With HSE06@PBE, we obtain for the (100) surface plane of MgHgZnTe3 [Imm2, No. 44] (t_film = 4.5 Å) a computed E_g (direct) of 2.492 eV. Calculations on A-type La2O3 with vdW-DF2 yield a computed E_g (direct) of 3.971 eV. As measured, La2O3 (C-form, Ia-3) has an optical gap of 5.6 eV (film, onset of strong absorption, UV absorption edge).